one-shot HSE06 on r²SCAN+rVV10 orbitals and geometries gives a free-standing (011) slab of polar orthorhombic (Pca21) HfO₂ with 6 cation layers (polar axis c, 1×2 cell, with 1 × (O²⁻ added on the positive face and O²⁻ taken off on the negative face) per 74 Å² cell) (remark: not checked against measurements) an E_surf (mean of both faces) of 1.59 J/m², a relative energy ΔE referenced to monoclinic P21/c bulk of 687.2 meV per cation, a relative energy of the parent bulk polymorph, referenced to bulk monoclinic P21/c of 71.9 meV per cation, an energy of the modified slab minus that of the bare slab, per pair of charges added to the faces of -1.942 eV and a shift in bulk-based ionization potential from the bare-slab value (averaged over both surfaces) of -0.04 eV. one-shot HSE06 on r²SCAN+rVV10 orbitals and geometries predicts that a freestanding (100)-oriented monoclinic ZrO₂ (P21/c) thin film with a thickness of 2 cation layers (bare) (remark: not checked against measurements) has an E_surf (mean of both faces) of 1.49 J/m² and a relative energy ΔE referenced to monoclinic P21/c bulk of 1288.0 meV per cation. one-shot HSE06 on r²SCAN+rVV10 orbitals and geometries gives a free-standing (111) slab of polar orthorhombic (Pca21) Hf₀.₅Zr₀.₅O₂ with 5 cation layers (polar axis c, Hf and Zr in alternate planes, with 1 × (OH⁻ added on the positive face and H⁺ added on the negative face) per 45 Å² cell) (remark: not checked against measurements) an E_surf (mean of both faces, relative to the crystal and free H2O at 0 K) of 0.95 J/m², an E_rel w.r.t. monoclinic P21/c bulk and H₂O(g) at 0 K of 334.5 meV per cation, a relative energy of the parent bulk polymorph, referenced to bulk monoclinic P21/c of 66.1 meV per cation and a H₂O adsorption energy per pair of charges placed on the faces, relative to the clean slab (negative if exothermic) of -1.971 eV. r²SCAN on r²SCAN+rVV10 geometries gives an isolated slab of 6 cation layers cleaved from bulk rutile TiO₂ (P42/mnm) along the (101) plane (at -2% biaxial strain, bare) (remark: not checked against measurements) an E_surf (mean of both faces, relative to the equally strained crystal) of 1.26 J/m² and an abs. face-to-face vacuum-level offset of 0.00 eV.